crystal  space group  case  theory  remark  result
Bi2RuTiO6  C2/m  -  MACE-MPA-0 (machine-learned potential)  without LO-TO splitting  highest phonon wavenumber at q = 0 (without LO–TO splitting) 558 cm⁻¹
Bi1 P1 Te1 Zn1  R-3m, no. 166  ε_biax = -0.5% in the (0001) plane  HSE06+D3  -  cell volume per atom 25.5 Å3/atom
Ba1 Cu1 O6 Te1  P312, no. 149  -  PBEsol+DMFT  -  largest local d moment surviving at long times in the paramagnet 0.243 μB; max. d-shell μ_inst 0.977 μB; mass enhancement factor 1.256
Sc4TiAsTe2  P2/m  -  PET-OMat-S (machine-learned potential)  not the ground state  Voigt–Reuss–Hill shear modulus 20.68 GPa; polycrystalline Young's modulus (Hill) 55.63 GPa; Poisson's ratio (Hill) 0.345; vL (polycrystal) 4.258 km s⁻¹; transverse sound velocity vt of the polycrystalline aggregate 2.070 km s⁻¹; ΘD (elastic) 240.1 K